Simulation summary

Compound & Space group & System & Functional & Result \\
\hline
Tl$_{2}$SnF$_{6}$ & P$\bar{3}$m1 & electrons as charge carriers & HSE06 + spin-orbit coupling & thermopower at room temperature for a doping level of 1e+18 cm⁻³ -483 μV K⁻¹; thermopower at room temperature for a doping level of 1e+19 cm⁻³ -288 μV K⁻¹; thermopower at room temperature for a doping level of 1e+20 cm⁻³ -116 μV K⁻¹; thermopower at room temperature for a doping level of 1e+21 cm⁻³ -30 μV K⁻¹ \\
LaGaOSe$_{2}$ & Pca2$_{1}$ & - & r²SCAN & centroid of the La-projected phonon DOS 125 cm⁻¹; centroid of the Ga-projected phonon DOS 177 cm⁻¹; centroid of the O-projected phonon DOS 343 cm⁻¹; centroid of the Se-projected phonon DOS 145 cm⁻¹ \\
BiRuTe & P2$_{1}$/c & at a temperature of 600 K & r²SCAN & lattice thermal conductivity κ$_{L}$ in the a direction 5.2 W/(m K); κ$_{L}$ along b 5.3 W/(m K); κ$_{L}$ along c 5.4 W/(m K) \\
LaCu$_{3}$S$_{3}$ & P$\bar{3}$1m & - & r²SCAN & phonon free energy at 50 K 30 meV/atom; phonon free energy at 100 K 26 meV/atom; phonon free energy at 200 K 6 meV/atom; phonon free energy at 298 K -26 meV/atom; phonon free energy at 600 K -164 meV/atom; phonon free energy at 1000 K -407 meV/atom \\